DFT results

crystal  system  method  zero-point correction to the activation barrier (from the adsorbed state) [eV]  zero-point correction to the transition-state energy (relative to the separated reactants) [eV]  zero-point correction to the adsorption energy before reaction [eV]  zero-point correction to the reaction energy (from the separated reactants to the separated products) [eV]
Si(100)-(2×1), with one Cl on each dimer atom  etch step (*Si)2(*SiCl)Si• + CHF3(g) → (*Si)2(*SiCl)SiF + CHF2(g) (the dangling bond taking F from CHF3), 1.18 nm² cell  r²SCAN+rVV10  -0.06  -0.05  0.01  -0.09